Simulation summary

tetragonal SrTiO3 (I4/mcm), Na on Sr's site next to Sc on Ti's site, charge -1, spin 1/2, about C1 symmetry, nucleus: Sc with 6 O at 2.03 to 2.09 Å, part of the defect, 4.32 Å from the atom with the most spin
functional: HSE06
remark: transition-metal guests' couplings missed their lab check; this charge is never the stable one; some of the distortion may be the host's own
scandium-45 isotropic hyperfine constant: 2.27 MHz
⁴⁵Sc dipolar hyperfine coupling constant T (A∥ = a_iso + 2T): 1.31 MHz